First-principles data

Crystal  Space group  Case  Functional  Result
LiHfNO  Pmmn  on the lattice of LiTiNO  DFT-HSE06  average distance from each atom to its closest neighbor 2.031 Å; Hf-site bond length averaged over the 6 nearest neighbours 2.073 Å
Zn6SSe4Te  #156  -  PET-MAD-S 1.6 (machine-learned potential)  cell volume per atom 23.1 A^3/atom
Cu2Ag3  C2/m  -  DFT-r2SCAN  E_f 0.12 eV/atom
Cd-La-Y compound CdLa3Y2  #123  -  mBEEF  E_f -0.09 eV/atom